Simulation summary

Measurements on CoSi2 (Fm-3m) find a = 5.36 Å (fluorite, 298 K). At the B3LYP level, fluorite-type CoSi2 (Fm-3m) shows an a of 5.356 Å. In the lab, HRb (Fm-3m) shows a = 6.037 Å (rock salt, X-ray diffraction). According to PBE0, rocksalt HRb has an a of 6.017 Å.